* unmodified tantalum (110), ordered monolayer of the phosphonic acid C4H11O3P (R-PO(OH)2 → RPO3H* + ½ H2, R = butyl), 3.72 molecules per nm², 2 per cell: rev-vdW-DF2 avg. no. of bonds to substrate 3.5 per molecule
* bare Mo(110), ordered monolayer of the phosphonic acid C6H2F5O3P (R-PO(OH)2 → RPO3H* + ½ H2, R = pentafluorophenyl), 4.09 molecules per nm², 2 per cell: rev-vdW-DF2 avg. no. of bonds to substrate 3 per molecule, bond length ⟨r(O_mol–Mo_surf)⟩ 2.27 angstrom
* clean (001) surface of monoclinic WO₃, ordered monolayer of C6H6O (R-OH → RO* + H*, R = phenyl, H* on a surface anion), 3.69 molecules per nm², 2 per cell: rev-vdW-DF2 (remark: protons moved, so the layer isn't quite the equation's product) avg. no. of bonds to substrate 1 per molecule, bond length ⟨r(O_mol–W_surf)⟩ 2.38 angstrom
* 4H-SiC(0001), with one OH on each top Si atom, ordered monolayer of the silanetriol C6H3F5O3Si (O-H* + R-Si(OH)3 → O-Si(OH)2R* + H2O, R = pentafluorophenyl), 4.07 molecules per nm², 2 per cell: rev-vdW-DF2 (remark: on the hexagonally stacked one of this polytype's two terraces; the silanes aren't cross-linked) avg. no. of bonds to substrate 1 per molecule, bond length ⟨r(Si_mol–O_surf)⟩ 1.63 angstrom
* bare Au(111), ordered monolayer of the phosphonic acid C7H9O3P (R-PO(OH)2 → RPO3H* + ½ H2, R = benzyl), 3.43 molecules per nm², 1 per cell: rev-vdW-DF2 (remark: without the herringbone reconstruction) avg. no. of bonds to substrate 2 per molecule, bond length ⟨r(O_mol–Au_surf)⟩ 2.33 angstrom
* unmodified nickel (111), ordered monolayer of the thiol C6H6S (R-SH → RS* + ½ H2, R = phenyl), 3.21 molecules per nm², 1 per cell: rev-vdW-DF2 (remark: a ring has leant over, and binds through its carbons) avg. no. of bonds to substrate 8 per molecule, bond length ⟨r(C_mol–Ni_surf)⟩ 2.25 angstrom, bond length ⟨r(S_mol–Ni_surf)⟩ 2.26 angstrom
* unmodified platinum (111), ordered monolayer of the carboxylic acid C7H6O2 (R-COOH → RCOO* + ½ H2, R = phenyl), 5 molecules per nm², 2 per cell: rev-vdW-DF2 avg. no. of bonds to substrate 2 per molecule, bond length ⟨r(O_mol–Pt_surf)⟩ 2.12 angstrom
* (0001) face of beta-Si₃N₄ covered with 6.0 OH and 6.0 NH per nm², ordered monolayer of the aminosilane C10H12F5NSi (O-H* + R-SiMe2(NMe2) → O-SiMe2R* + HNMe2, R = pentafluorophenyl), 2 molecules per nm², 1 per cell: rev-vdW-DF2 avg. no. of bonds to substrate 1 per molecule, molecule–substrate bond length d(Si–O) 1.66 angstrom
* clean RuAl(110), ordered monolayer of the alkyne C8H6 (R-C≡CH → RCC* + ½ H2, R = phenyl), 3.19 molecules per nm², 2 per cell: rev-vdW-DF2 (remark: r2SCAN+rVV10's magnetism here may be an artefact) avg. no. of bonds to substrate 3.5 per molecule, bond length ⟨r(C_mol–Ru_surf)⟩ 2.04 angstrom, molecule–substrate bond length d(C–Al) 2.29 angstrom